| crystal | space group | case | method | remark | result |
|---|---|---|---|---|---|
| CaCu5-type YCo5 | - | substitutional iron impurity at the cobalt site (6-fold site), with 10% iron | PBE | - | DOS near EF (about ±0.4 eV) 1.306 states/eV per atom; spin polarisation near the Fermi level -67.62 %; total spin magnetic moment of the cell 15.39 μB; maximum atom-resolved spin moment 2.548 μB |
| Al4N3F3 | C2, no. 5 | - | PBEsol | - | formation energy per atom -2.0 eV per atom |
| GaAlN2(100) slab | Pmn21, no. 31 | t_film = 6.3 Å | LDA | - | valence band maximum below the vacuum level 6.2 eV |
| cubic diamond (C) | - | oxygen at a substitutional site, site fraction 1/54 | LDA | doubtful: it includes the strain energy of another functional's geometry | substitutional energy 5.1 eV |
| Mo | - | tungsten at a substitutional site, site fraction 1/32 | rev-vdW-DF2 | - | DOS near EF (about ±0.4 eV) 0.686 states/eV per atom |
| Cd2I3Cl | R-3m | sheet, 2 layers | MS2 | doubtful | mh* (harmonic average over directions) 0.622 mₑ |
| PbSnO2 | Pmm2, no. 25 | neutral vacant oxygen site (next to 1 Pb and 3 Sn), 24 atoms/cell | rVV10 | - | average outward displacement of the defect's nearest neighbors -0.056 angstrom; maximum host-atom displacement 0.237 angstrom |
| ScInN2 | P3m1, no. 156 | - | PET-OMat-S+D3(BJ) (machine-learned potential) | - | volume 15 Å³ per atom |